DFT results

cubic scandium trialuminide (space group Pm$\bar{3}$m), Re$_\text{Sc}$ defect
functional: r2SCAN
remark: not checked against measurements
formation energy relative to the most stable Re site in the extreme Al-rich limit, where a native defect has zero formation energy: 0.00 eV
formation energy relative to the most stable Re site in the extreme Sc-rich limit, where a native defect has zero formation energy: 2.92 eV
formation energy above that of the most favorable Re site, for chemical potentials at the middle of their allowed range: 1.19 eV

tetragonal copper dialuminide (space group I4/mcm), Re$_\text{Cu}$ defect
functional: PBEsol
remark: not checked against measurements
formation energy relative to the most stable Re site in the extreme Cu-rich limit, where a native defect has zero formation energy: 0.02 eV
formation energy relative to the most stable Re site in the extreme Al-rich limit, where a native defect has zero formation energy: 0.00 eV
formation energy above that of the most favorable Re site, for chemical potentials at the middle of their allowed range: 0.00 eV

cubic ruthenium aluminide (space group Pm$\bar{3}$m), Re$_\text{Ru}$ defect
functional: PBEsol
remark: not checked against measurements; it's magnetic in only some functionals
formation energy relative to the most stable Re site in the extreme Ru-rich limit, where a native defect has zero formation energy: 2.50 eV
formation energy relative to the most stable Re site in the extreme Al-rich limit, where a native defect has zero formation energy: 0.22 eV
formation energy above that of the most favorable Re site, for chemical potentials at the middle of their allowed range: 1.36 eV